At the r2SCAN level, Li8Al2S7 (lithium aluminum sulfide) (P-1) shows a mass density of 1.74 g/cc, an energy above the convex hull of competing phases of 49 meV per atom and a crystal binding energy relative to isolated atoms of 3.83 eV per atom.
At the r2SCAN+rVV10 level, a (111)-oriented zinc diselenite surface (Pbcn) (remark: perhaps lowered by a distortion) shows a surface energy σ of 0.50 J m-2.